Ti incorporated on the Zr sublattice (Ti_{Zr}) in Zr6C2N (space group P-31m) (site fraction 1/18) was studied in DFT (r2SCAN), where its lattice constant c equals 5.366 Å, its average nearest-neighbor distance at the 3-coordinate dopant site equals 2.161 Å and its change in average atomic volume equals -1.196 %.
Co incorporated on the Pt sublattice (Co_{Pt}) in HfPtGe (space group P31m) (site fraction 1/9) was studied in DFT (r2SCAN), where its lattice constant c equals 3.887 Å and its change in average atomic volume equals -1.146 %.